Computed values

A neutral P interstitial in Ca2MnPd7P3 (space group I-4m2) (26-atom cell) was studied in PBEsol, where its maximum displacement of a host atom from its unrelaxed position equals 0.199 Å.
Within PET-MAD-S 1.6 (machine-learned potential), AgRhAl4Cu4 (space group P4/m) (remark: doubtful: the cell and its end members may not have kept one structure) is found to have an alloy formation enthalpy from the P4/m parent compounds RhAl$_{2}$Cu$_{2}$ and AgAl$_{2}$Cu$_{2}$ of -88.80 meV atom⁻¹.
AlSnO$_{3}$(10$\bar{1}$1) (space group P$\bar{3}$1m) (10.8 Å thick film) was studied in PBEsol, where its surface energy per unit area equals 1.4 J/m^2.
Ta$_{5}$Sb$_{4}$ (space group I4/m) was studied in PBEsol, where its DOS near E$_{F}$ (about ±0.2 eV) equals 0.383 states/eV per atom.
Within HISS, Cs$_{2}$MoOBr$_{5}$(100) (space group I4mm) (11.2 Å thick film) is found to have an electron affinity χ of 4.1 eV.
Within PBEsol, a neutral molybdenum antisite on the tungsten site in TiTaWMo (space group F$\bar{4}$3m) (32 atoms per supercell) is found to have a DOS near E$_{F}$ (about ±0.4 eV) of 1.165 states/eV per atom.
Within vdW-DF2, ordered WSe$_{0.5}$Te$_{1.5}$ (space group P2$_{1}$/m) is found to have an atomic volume of 29 Å³/atom.
Within HSE06, Zr$_{2}$IrPt$_{3}$Si$_{4}$ (space group P$\bar{4}$m2) is found to have a DOS near E$_{F}$ (about ±0.4 eV) of 0.149 states/eV per atom.
Within PET-OMAD-S (machine-learned potential), CsRbMgI4 (space group #107) is found to have a B$_{0}$ of 12 GPa.
Sc$_{2}$CrH$_{6}$(111) (space group Fm$\bar{3}$m) (7.5 Å thick film) was studied in r²SCAN+rVV10, where its ionisation energy equals 3.2 eV.
CaZn$_{2}$P$_{2}$ (space group P$\bar{3}$m1) was studied in optB88-vdW, where its calculated maximum bandgap in the neighbourhood of the Fermi energy equals 0.907 eV and its calculated occupied-unoccupied gap equals 0.907 eV.
Ca$_{2}$ZnNAs (space group P2$_{1}$/m) was studied in SevenNet-0 (machine-learned potential), where its atomic volume equals 20 Å³/atom.
Ag$_{2}$HgSiSe$_{4}$ (space group Pmn2$_{1}$) was studied in PBEsol+D3(BJ) (remark: doubtful: the gap is so narrow that the bands may be crossed or inverted), where its calculated bandgap energy equals 0.1 eV.
A neutral aluminum antisite on the iron site in FeCoNiAl (space group F$\bar{4}$3m) (relative to the pure elements, supercell of 32 atoms) was studied in MACE-MPA-0 (machine-learned potential), where its formation energy E$_{f}$ equals -1.0 eV.
Platinum replacing palladium (next to 2 Ge and 9 Pd) in Pd$_{5}$Ge (space group C2/m) (substitution level 1/30) was studied in PBEsol, where its DOS near E$_{F}$ (about ±0.4 eV) equals 0.762 states/eV per atom.
Within TM, HfNb$_{2}$VN$_{4}$ (space group P3m1) is found to have a DOS near E$_{F}$ (about ±0.4 eV) of 0.318 states/eV per atom.